compound	space group	case	theory	remark	gallium-69 hyperfine parameter along the principal axis of weakest coupling [MHz]	gallium-69 hyperfine parameter along the principal axis of second-strongest coupling [MHz]	gallium-69 hyperfine parameter along the principal axis of strongest coupling [MHz]
β-Ga2O3	C2/m	Fe on Ga's site, charge -1, spin 2, on the Ga site with 6 O at a mean 2.00 Å, about Cs symmetry, nucleus: Ga with 4 O at 1.81 to 1.87 Å, 3.34 Å from the atom with the most spin, mean of 2 alike	HSE06 hybrid DFT	the isotropic part lacks core polarization	8.11	8.70	10.2
GaN	-	complex of a beryllium interstitial defect and phosphorus incorporated on the nitrogen sublattice, charge +1, spin 1/2, about Cs symmetry, nucleus: Ga with 4 N at 1.94 to 2.09 Å and 1 Be at 2.40 Å, 2.4 Å from the atom with the most spin, mean of 2 alike	HSE06 hybrid DFT	this charge is never the stable one; the isotropic part lacks core polarization	-4.74	-5.65	46.0